{"compound": "Bi2SnO5", "space_group": "Cmc2_1", "method": "optB88-vdW", "conduction-band effective mass [m0]": 0.56}
{"compound": "BaSbAsP", "space_group": "Cm", "method": "r2SCAN", "conduction-band effective mass [m0]": 0.40}
{"compound": "Ag2AuGaF6", "space_group": "C2/m", "method": "HSE06", "conduction-band effective mass [m0]": 0.87}
{"compound": "BaSrBi4O8", "space_group": "Cm", "method": "rev-vdW-DF2", "conduction-band effective mass [m0]": 0.45}
{"compound": "CaHgBr2", "space_group": "R-3m", "method": "r2SCAN", "conduction-band effective mass [m0]": 0.57}
{"compound": "Zn5SeTe4", "space_group": "I-4m2", "method": "vdW-DF2", "conduction-band effective mass [m0]": 0.07}
{"compound": "BaPo", "space_group": "Fm-3m", "method": "HSE06", "conduction-band effective mass [m0]": 0.35}
{"compound": "CsPdBr3", "space_group": "C2/c", "method": "HSE06", "conduction-band effective mass [m0]": 0.84}
{"compound": "Ba2Ca2P2O", "space_group": "I4/mmm", "method": "PBEsol", "conduction-band effective mass [m0]": 0.16}
{"compound": "Cs2PbGeSb2", "space_group": "Cm", "method": "PBEsol", "remark": "doubtful", "conduction-band effective mass [m0]": 0.34}
{"compound": "InGa2TeSSe", "space_group": "Cm", "method": "r²SCAN-L", "conduction-band effective mass [m0]": 0.27}
{"compound": "Sn3ZnO4", "space_group": "Amm2", "system": "two-dimensional (2D) nanosheet, 3 layers", "method": "HISS", "remark": "doubtful", "conduction-band effective mass [m0]": 0.69}
{"compound": "BaSrLaTaO6", "space_group": "Cm", "method": "PBEsol", "conduction-band effective mass [m0]": 0.87}
{"compound": "Na2CuCaYS4", "space_group": "P-42m", "method": "r2SCAN", "conduction-band effective mass [m0]": 0.52}
{"compound": "Y2S2Se", "space_group": "Immm", "method": "r2SCAN", "conduction-band effective mass [m0]": 0.47}
{"compound": "Rb2CaBr4", "space_group": "C2/m", "method": "PBEsol", "conduction-band effective mass [m0]": 0.34}
{"compound": "ZrSnS4", "space_group": "P2_1/m", "method": "TASK", "conduction-band effective mass [m0]": 0.94}
{"compound": "Sr4LiAg3Te4F4", "space_group": "I-42m", "method": "GAM", "conduction-band effective mass [m0]": 0.24}
{"compound": "IrGeSe", "space_group": "P2_1", "method": "HSE12s", "conduction-band effective mass [m0]": 0.93}
{"compound": "Al5P2Sb3", "space_group": "I-4m2", "method": "r2SCAN", "conduction-band effective mass [m0]": 0.25}
{"compound": "CaSn2S5", "space_group": "Pmmn", "system": "two-dimensional (2D) nanosheet, 1 layer", "method": "N12", "conduction-band effective mass [m0]": 0.34}
{"compound": "CaHF (calcium fluoride hydride)", "space_group": "Pmc2_1", "method": "r2SCAN", "conduction-band effective mass [m0]": 1.26}
{"compound": "MoSSe", "space_group": "Pnnm", "system": "two-dimensional (2D) nanosheet, 2 layers", "method": "r²SCAN+D3(BJ)", "remark": "doubtful", "conduction-band effective mass [m0]": 0.47}
{"compound": "Pb2SnS2Se", "space_group": "P-3m1", "method": "HISS", "remark": "doubtful", "conduction-band effective mass [m0]": 0.15}